r²SCAN+rVV10 run on Sn3(SO4)2(SeO4)4 (P-1) finished: electron DOS mass = 0.59 m_0, DOS effective mass md* for holes = 12.30 m_0, minimum interband spacing to the next-higher band over near-edge electron states = 1.41 eV, lightest principal electron mass = 0.60 m_0, heaviest principal electron mass = 0.63 m_0, magnitude of the exchange splitting of the conduction band edge = 0.00 eV
r2SCAN run on Ta4Co8Ga3Al (Pm-3m) finished: V/N = 13 Å³/atom
r2SCAN run on Ta18N29 (Amm2) finished: bulk modulus K = 244 GPa
r2SCAN run on La2Ni5P5 (I4/mmm) finished: D_calc = 6.28 g/cm^3, energy relative to competing phases = 46 meV/atom, cohesive energy (E_coh) = 4.94 eV/atom, density of states at the Fermi level = 0.65 per eV per atom
r2SCAN run on ScTiN2 (I41/amd) finished: V/N = 10 Å³/atom
r2SCAN run on Zr5CSb3 (Pnma) finished: V/N = 22 Å³/atom
r2SCAN run on SrNd2Ga2O7 (Cc), (51-1) surface finished: γ_surf = 1.4 J/m^2
r²SCAN+rVV10 run on NaAlI4 (Pnma) finished: D_calc = 3.90 g/cm^3, energy relative to competing phases = -29 meV/atom, cohesive energy (E_coh) = 2.79 eV/atom
r²SCAN+rVV10 run on BiHf3Si3BO16 (P-4m2) finished: V/N = 11 Å³/atom
r²SCAN+rVV10 run on CaGeAs (P21/c) finished: D_calc = 4.30 g/cm^3, energy relative to competing phases = 88 meV/atom, cohesive energy (E_coh) = 3.89 eV/atom, density of states at the Fermi level = 0.20 per eV per atom
r2SCAN run on HfTa2Co2CuInSn2 (P3m1), (0001)-oriented surface, spin-unpolarized (remark: may be polar) finished: γ_surf = 1.9 J/m^2
r²SCAN+U run on SrTi4(PO4)6 (R-3) finished: shear modulus G = 55 GPa, Young's modulus E = 131 GPa